Calculated properties

[PBEsol on HSE06 geometries] HfZrO4 [Pc], Y on Zr's site next to Y on Zr's site, polar orthorhombic phase, Hf and Zr in alternate (001) planes, charge -1, spin 1/2, about C1 symmetry (remark: this charge is never the stable one): total hafnium spin population = -0.02 electrons, total oxygen spin population = 1.03 electrons, total yttrium spin population = 0.00 electrons, total zirconium spin population = -0.01 electrons
[LAK on r²SCAN geometries] non-crystalline In-Ga oxide of metal composition In:Ga = 3:1, Ga atom (bonded to 4 O; 3.56 Å from the defect) at an O vacancy holding two H (charge 0; as two H on metals; the missing O was bonded to 2 In and 2 Ga; nearest metals Ga at 1.8 Å, In at 2.3 Å, Ga at 2.5 Å, In at 2.6 Å and Ga at 3.5 Å) (remark: such values missed their lab check; a learned potential made the glass): gallium-71 quadrupolar coupling C_Q = 23.0 MHz
[harmonic transition-state theory on optB88-vdW//rev-vdW-DF2] splitting of adsorbed SiF4 into adsorbed SiF3 and one F adatom on the Si-terminated (112) face of tetragonal WSi2 precovered with fluorine at an areal density of 9.6 atoms/nm², slab cell with a surface area of 1.24 nm² (remark: the same calculation in rev-vdW-DF2 missed its lab check on clean surfaces' barriers; the surface itself rearranges; may include a further rebuilding of the surface): base-10 logarithm of the forward reaction rate constant in s⁻¹ at 200 °C = -12.4, base-10 logarithm of the forward reaction rate constant in s⁻¹ at 300 °C = -8.2, base-10 logarithm of the forward reaction rate constant in s⁻¹ at 400 °C = -5.3, log10 γ (reaction probability per gas-phase collision with the surface, no blocking by the layer, 300 °C) = -19.6
[HSE06 on r²SCAN geometries] non-crystalline Ga-Zn oxide of metal composition Ga:Zn = 1:2, Zn atom (bonded to 4 O at 1.86 to 2.12 Å), quenched, defect-free, sample ID 6 (remark: such values missed their lab check; a learned potential made the glass): ⁶⁷Zn quadrupolar coupling constant C_Q = -37.2 MHz
[PBEsol on r²SCAN+rVV10 geometries] a shorted capacitor of polar (Pca21) Hf0.5Zr0.5O2 (001) between Ti-ended TiN(111) electrodes, 8 cation planes thick, ordered alloy, rock-salt TiN strained to fit the film, abrupt single-domain model, polarization counted from cubic fluorite, with Mo in place of the metal of the electrode's first plane at its top interface, polarized away from the top interface (remark: the same calculation in HSE06 missed its lab check; the film became distorted at an interface): EC − EF at the interface that the polarisation points away from = 1.15 eV, electron Schottky barrier height with polarization pointing toward the interface = 0.31 eV, Schottky barrier for holes ΦBp (P away from the contact) = 2.85 eV, p-type SBH (polarization into the interface) = 3.69 eV
[r2SCAN] BaF2 [Fm-3m], CaF2 prototype, tensile axis ∥ [111], all other σij = 0: transverse strain ε_[1-10] under an applied tensile strain of 1% = -0.3 %, transverse strain ε_[1-10] under an applied tensile strain of 2.5% = -0.8 %, transverse strain ε_[1-10] under an applied tensile strain of 5% = -1.4 %, transverse strain ε_[1-10] under an applied tensile strain of 7.5% = -2.0 %, transverse strain ε_[1-10] under an applied tensile strain of 10% = -2.6 %, transverse strain ε_[1-10] under an applied tensile strain of 12.5% = -3.0 %
[DD-PBE0] single Cl-for-O substitution in an amorphous oxide with cation composition In:Ga:Zn = 1:3:2, where the host O had one 1.82 Å bond to Ga and three bonds to Zn of 1.99, 2.00 and 2.02 Å (remark: a learned potential made the glass; not checked against measurements; one site in one model; one of its charges may have a lower form; includes a lasting rearrangement of the glass): Ec − ε(+/-) = 0.17 eV
[rev-vdW-DF2] Rh(CH2CHCH2)(CO)2 adsorbed on Al/Rh-terminated RhAl(110) precovered with 15.8 Al per nm², 1.01 nm² cell (remark: the surface itself rearranges): net Bader charge of the adsorbate = -3.98 e, ΔWF on adsorption = 0.04 eV, top harmonic vibrational frequency of the adsorbed species = 3142 cm^-1
[LAK on r²SCAN geometries] amorphous In-Ga-Zn-O (In:Ga:Zn = 1:3:6), Ga atom (bonded to 4 O; 2.55 Å from the defect) at interstitial H (charge -1; as H on metal; nearest metals Zn at 1.6 Å, Zn at 1.8 Å, Ga at 2.5 Å, Zn at 3.1 Å and In at 3.2 Å) (remark: such values missed their lab check; a learned potential made the glass; usually not the lowest form at this charge): gallium-71 quadrupolar coupling C_Q = -19.8 MHz
[r²SCAN ΔSCF] amorphous InGaZnO4 of low density (4.75 g/cm³), O atom (of a hydroxyl; neighbours Zn at 1.98 Å (which has 4 O), Zn at 2.10 Å (3 O), In at 2.44 Å (5 O); H at 0.976 Å; 0.98 Å from the defect) at two interstitial H from a split H2 (charge 0; as one H on metal and a hydroxyl; the metals nearest to either H are In at 1.7 Å, Zn at 2.4 Å, Zn at 2.4 Å, In at 2.8 Å and Zn at 3.4 Å) (remark: a learned potential made the glass; the structure isn't a minimum in HSE06): O 1s chemical shift in binding energy, referenced to the average of all O sites in the defect-free film = 1.75 eV
[LDA] wurtzite GaN with Lu on 33.3% of the cation sites, (0001) film at -2% biaxial strain, one quasi-random Ga32Lu16N48 cell, lowest unconstrained path found for polarization reversal in 48 formula units (remark: not checked against measurements): switching barrier Eb = 78.7 meV per formula unit
[ωB97M(2) with measured sublimation enthalpies and rev-vdW-DF2's formation energy of the solid] reaction AlH3(N(CH3)3)(g) + 1/2 [NiCl2]2(g) → NiAl(s) + N(CH3)3(g) + 1/2 H2(g) + 2 HCl(g) (remark: the same calculation in ωB97M-V missed its lab check): ΔH_298K for the reaction = -1.51 eV
[a mean-field microkinetic model on rev-vdW-DF2 (worse than guessing on published processes)] thermal (non-plasma) ALD of TiSi2 on the Si/Ti-terminated C54-TiSi2(131) surface (lattice axes a < b < c), Ti(CH3)Cl3 first, then SiH2I2, doses: 10 Pa for 2 s then 100 Pa for 10 s, with 5 s purges (remark: this model missed its lab check; growth from the precursor alone may be false; the model has no sink for the precursor's carbon, so any that stays limits growth; saturation is unsure, as dense layers rebuild the surface; no growth of TiSi2, with solid C favoured; that may be false, as this functional puts deposition too far uphill): net growth per cycle (GPC) of Si at 100 °C = 0.00 atoms/nm², net growth per cycle (GPC) of Ti at 100 °C = 0.00 atoms/nm², net growth per cycle (GPC) of Si at 200 °C = 0.00 atoms/nm², net growth per cycle (GPC) of Ti at 200 °C = 0.00 atoms/nm², net growth per cycle (GPC) of Si at 300 °C = 0.00 atoms/nm², net growth per cycle (GPC) of Ti at 300 °C = 0.00 atoms/nm²
[HISS] Si on Ga's site with added H near the interface of Si3N4 on the polar faces of Al0.25Ga0.75N, Al0.25Ga0.75N side of interface 1 with Si3N4 (Al0.25Ga0.75N(0001), metal polarity), distance 3.2 Å (remark: one site in one model; the passivant doesn't stay bonded at the defect; not checked against measurements): H BE w.r.t. isolated atom (Fermi level at Al0.25Ga0.75N VB maximum, positive = bound) = 3.97 eV, energy released on binding a free H atom with the Fermi level in the middle of the Al0.25Ga0.75N band gap = 1.67 eV
[PBEsol] Al [Fm-3m], adsorbed N* on the (111) facet, unreconstructed stepped (332), B-step geometry (close-packed, triangular microfacet), terraces of 13.1 Å, N adsorbed at the step at one per 8.5 Å, bonded Al: 2 at the step foot, 1 on the terrace, 1 at the step edge (remark: converged only to about 0.04 eV): work function minus that of the bare surface = -0.04 eV
[r²SCAN+rVV10] amorphous SiO2 with 4.1 OH per nm², reaction O-H* + O-SiMe(OMe)2* → (O)2SiMe(OMe)* + MeOH (later ligand exchange; following O-H* + SiMe(OMe)3 → O-SiMe(OMe)2* + MeOH; the grafted Si is bonded to one O of the surface), 1.45 nm² cell (remark: not checked against measurements; one patch of a glass that a learned potential made): energy of reaction including desorption of the gaseous product = 0.68 eV, reaction energy to the bound products, pre-desorption = 0.32 eV, energy cost of releasing the product molecule from the surface into the gas phase = 0.36 eV
[r²SCAN+rVV10] parallel bilayer of CdI2-type CaBr2 in AbC CaB stacking, stacking order: bottom → top, anions: uppercase (remark: not checked against measurements): interlayer sliding energy measured from the AbC AbC registry = 60.97 meV per unit cell, interlayer gap Δz between the interfacial atomic planes = 3.897 angstrom
[PBEsol on r²SCAN geometries] Nb [Im-3m], substitutional Na atom (remark: not checked against measurements): dissolution energy of Na, referenced to bulk Na = 3.07 eV
[r2SCAN] polar Pca2₁ phase of HfO2 with 6.25 cat.% Sc and compensating vacancies on 1.56% of O sites, (111) film, -1% biaxial strain, Hf30Sc2O63 SQS cell, homogeneous polarization switching via Pbcm with O crossing the cation planes (remark: the same calculation in r2SCAN+rVV10 missed its lab check; real films switch at far lower fields): intrinsic coercive field for forward switching, from the steepest slope of the energy path = 18.7 MV/cm, intrinsic coercive field from the maximum slope of the switching path, backward = 18.6 MV/cm
[HISS] O dangling bond (backed by three Hf) with Cl in place of the O near the interface of amorphous HfO2 on monolayer WS2, 1.9 Å deep in a-HfO2, measured from interface 1 (remark: one site in one model; shallow levels aren't counted): thermodynamically stable charge state over the entire 1L-WS2 band gap = 0.00 e
[rev-vdW-DF2] the reaction SiH(CH3)3* → SiH(CH3)2* + CH3* on Ir(111) precovered with 2.5 Me-amd per nm², 1.61 nm² cell, Me-amd: N,N'-dimethylacetamidinate (remark: this method missed its lab check on clean surfaces' barriers): ETS − EIS, with the adsorbed reactant as initial state = 1.92 eV, ETS − E(gas-phase reactant) = 1.35 eV
[collision-limit rate theory on r²SCAN-D4//ωB97X-D3(BJ)] protonolysis reaction ZrH2Cl2(g) + H2(g) → ZrH3Cl(g) + HCl(g) (remark: the same calculation in ωB97M-V missed its lab check on rates; no saddle was found, and the real rate may be far lower): upper limit to log₁₀ k at 100 °C (high-pressure limit, k in cm³ molecule⁻¹ s⁻¹) = -38.8, upper limit to log₁₀ k at 200 °C (high-pressure limit, k in cm³ molecule⁻¹ s⁻¹) = -32.3, upper limit to log₁₀ k at 300 °C (high-pressure limit, k in cm³ molecule⁻¹ s⁻¹) = -28.1, upper limit to log₁₀ k at 400 °C (high-pressure limit, k in cm³ molecule⁻¹ s⁻¹) = -25.1
[r²SCAN+rVV10] (2×4) mixed-dimer phase of the bare InP(001) surface, neutral O atom on P's site, in-plane supercell area 2.77 nm² (remark: includes a rearrangement of the surface): average O–host bond length in the topmost atomic layer = 2.16 angstrom
[TASK] C substituting for O near the a-SiO2/a-InGaZnO4 interface, 2.2 Å deep in a-InGaZnO4, measured from interface 2 (remark: one site in one model; one charge is only metastable; includes a wider rearrangement of the stack; an unsure charge correction; the same calculation in HSE06 missed its lab check): Fermi level above the amorphous InGaZnO4 VBM at which charge states +4 and +3 have equal formation energy = 3.72 eV